rSCAN predicts that Mn3Ag2Zn5 (P4/mmm, tetragonal) has a net magnetization of 0.96 Bohr magnetons per atom. AM05 predicts that ordered Mg0.5Zn0.5O (Pmn2_1, orthorhombic) (biaxially strained by +1.6% in the (001) plane) has a volume per atom of 12.1 Å3/atom. vdW-DF-cx gives Al2NP (R3m, rhombohedral) (biaxially strained by -1.2% in the (0001) plane) (remark: without LO-TO splitting) a highest optical phonon frequency at Γ of 634 cm^-1. GFN1-xTB (tight binding) predicts that ordered Si0.5Ge0.5 (P3m1, trigonal) (biaxially strained by +1% in the (10-10) plane) has a strain energy of 2.093 meV atom⁻¹ and a half-trace of the in-plane stress tensor (compression negative) of 1.439 GPa. MACE-MPA-0 (machine-learned potential) predicts that TiTaNbCo9 (P4mm, tetragonal) (biaxially strained by -1.5% in the (110) plane) has a volume per atom of 11.8 Å3/atom. LDA predicts that hcp Ag (P6_3/mmc, hexagonal) (hexagonal close-packed starting structure) (remark: doubtful: it includes the strain energy of another functional's geometry) has an E − E_fcc of 4.59 meV atom⁻¹. GGA-PBE gives ordered Zr0.5Hf0.5O2 (I-4m2, tetragonal) (at the lattice parameters of ZrTiO4) a calculated bandgap energy of 4.21 eV. GGA-PBEsol gives ScAlO3 (C2/m, monoclinic) (biaxially strained by +4.5% in the (001) plane) a hole conductivity effective mass (directional harmonic mean) of 2.250 mₑ, a strain energy of 43.84 meV atom⁻¹ and a half-trace of the in-plane stress tensor (compression negative) of 13.34 GPa. LDA predicts that Sn2ZnO3 (Cmme, orthorhombic) has an enthalpy of formation of -1.29 eV per atom. PET-OMat-S (machine-learned potential) gives YSc2N3 (I4/mmm, tetragonal) (biaxially strained by +2.4% in the (001) plane) a lowest ω_opt(Γ) (< 0 if imaginary) of -61.20 cm^-1. r²SCAN gives WSe3 (Pm-3m) an electronic density of states near the Fermi level (within about 0.2 eV) of 0.654 states/eV per atom. LDA predicts that simple cubic Sb has an average electron speed at the Fermi level of 15.84 10⁵ m/s. r²SCAN predicts that Zn3SeTe2 (P3m1) (-1% biaxial strain in the (0001) plane) has a hole conductivity effective mass (directional harmonic mean) of 0.301 mₑ, a strain energy of 1.882 meV atom⁻¹ and a half-trace of the in-plane stress tensor (compression negative) of -1.129 GPa. LAK gives MgSnO2 (P4mm, tetragonal) (remark: doubtful: it includes the strain energy of another functional's geometry) an enthalpy of formation of -1.98 eV per atom. PET-OMat-S (machine-learned potential) predicts that LiInAuSn (F-43m, cubic) has a volume per atom of 21.1 Å3/atom. SevenNet-0+D3(BJ) (machine-learned potential) predicts that ordered CuIn0.5Al0.5O2 (P2/m, monoclinic) (-0.75% uniaxial strain parallel to [010]) has a volume per atom of 11.9 Å3/atom. PET-MAD-S 1.6 (machine-learned potential) predicts that Sn2Ge3Si7 (Cm, monoclinic) (+1.5% uniaxial strain parallel to [001]) has a volume per atom of 23.1 Å3/atom. LDA gives ordered Sn0.2Si0.8C (R3m, rhombohedral) (biaxially strained by +3% in the (0001) plane) an electron effective mass of 0.35 mₑ. When CuZn (Pm-3m) is measured, the formation enthalpy is -23 kJ/mol. GGA-PBEsol gives CuZn (P4/mmm, tetragonal) an enthalpy of formation of -0.11 eV per atom. GFN1-xTB (tight binding) gives InGa2As3 (P6_3mc, hexagonal) an arithmetic mean of the Voigt and Reuss shear moduli of 24.44 GPa, a polycrystalline Young's modulus (Hill) of 64.47 GPa, a C11 of 92.96 GPa, a C12 of 43.39 GPa, a C13 of 34.81 GPa and a C33 of 124.5 GPa. Measurements on ZnTe (F-43m) find a density of 5.636 g/cm³ (zincblende) and a = 6.102 Å (zincblende). GGA-PBE gives zincblende ZnTe a mass per unit volume of 5.439 g/cm³, a mean NN distance of 2.675 angstrom, a unit-cell parameter a of 6.177 angstrom and an average Zn-site bond length (4 nearest neighbors) of 2.675 angstrom. In the lab, CsI (Pm-3m) at ambient pressure shows a melting point of 899 K (ice calorimetry). r²SCAN predicts that CsCl-type CsI (Pm-3m, cubic) (at p = 1.5 GPa) has a temperature of fusion (T_fus) of 1389 K. LDA gives Nb2WMoS8 (Pmm2) (+2% uniaxial strain along [100]) (remark: doubtful) an electronic density of states near the Fermi level (within about 0.4 eV) of 0.441 states/eV per atom. LDA gives ordered Hg0.75Zn0.25Te (P-4m2, tetragonal) a lowest ω_opt(Γ) (< 0 if imaginary) of 21.09 cm^-1.